Simulation summary

rutile SnO2 (P4_2/mnm), Sb–vacancy complex (Sb_Sn–Vac_O), defect charge of +1 | r2SCAN meta-GGA (remark: the vacancy's electrons may be shared out unevenly) | Bader charge on a single O atom at 2.2 Å from the defect centre: -1.26 e | O Bader charge (mean of 2 atoms, 2.4 Å from defect centre): -1.28 e | Bader charge on a single O atom at 2.5 Å from the defect centre: -1.28 e | Bader charge on a single Sn atom at 2.6 Å from the defect centre: 2.42 e | Bader charge on a single Sn atom at 2.9 Å from the defect centre: 2.43 e | O Bader charge (mean of 3 atoms, 3.0 Å from defect centre): -1.27 e
reaction cyclo[C(CF3)CHC(CF3)OSiHO]* → SiHOC(CF3)(CHC(CF3)(O))* on Rh(111) | harmonic transition-state theory on r2SCAN+rVV10//rev-vdW-DF2 (remark: the same calculation in rev-vdW-DF2 missed its lab check on barriers; the slab's lower magnetic state isn't used) | log10 of the forward rate constant in s⁻¹ at 200 °C: 7.6 | log10 of the forward rate constant in s⁻¹ at 300 °C: 8.5 | log10 of the forward rate constant in s⁻¹ at 400 °C: 9.2 | log10 of the reverse rate constant in s⁻¹ at 300 °C: 11.4
InGaZnO4 (amorphous, initially bare) after HBr adsorption to a surface coverage of 3.4 per square nanometer, removal of one surface atom as ZnBr2(g), surface area of 1.16 nm² per cell | RPBE//r2SCAN+rVV10 (remark: not checked against measurements; a rebuilt layer, which a real surface needn't reach; an upper bound; one patch of a glass that a learned potential made) | E_rem, lowest value among the sites found, any ligands sourced from the surface: 2.30 eV
H2O(a) + F(a) → HF(a) + OH(a) on θ-CuAl2(001) (Al-terminated) | rev-vdW-DF2 | d_TS(O-H), breaking bond: 2.31 angstrom | r(H···F) of the newly forming bond in the transition structure: 0.94 angstrom | magnitude of the imaginary frequency at the transition state in the rigid-slab approximation: 275 cm-1 | transition-state net Bader charge of the adsorbate: -1.01 e | ZPE difference between transition state and initial state: -0.05 eV